| formula | system | functional | remark | height of the 0/-2 charge-state transition level above the valence band maximum of monoclinic ZrO2 [eV] |
|---|---|---|---|---|
| oxygen at an interstitial site near the junction of monoclinic-phase ZrO2(001) and amorphous SiO2 | 3.6 Å into the monoclinic ZrO2 from interface 1, bonded to 1 O + 3 Zr at charge +2, bonded to 3 Zr at charge -2 | DFT (r2SCAN) | one site in one model; includes a wider rearrangement of the stack; the defect moves or rebonds away from this site; its depth differs with its charge; the same calculation in HSE06 missed its lab check | 0.97 |